the aqueous oxidation of the Ge-Si bond of GeH(OH)2-SiH3 (a cluster model of SiGe) by H2O2 with F⁻, 3 further explicit waters, etchant at 1 mol/L, its parts already together, multistep oxidation by ωB97M-V/SMD//B3LYP-D4 (remark: this method missed its lab check; no saddle was found, so a constrained structure stands in for it) → electronic energy ΔE of the second TS (rupture of the Ge–Si bond) measured from the separated reactants -27.8 kJ/mol, ΔE_elec of TS3 relative to the reactant asymptote, Si-O bond formation and single H transfer -30.0 kJ/mol, electronic energy of the fourth transition state relative to the separated reactants (Si-F breaks and H transfer) -14.1 kJ/mol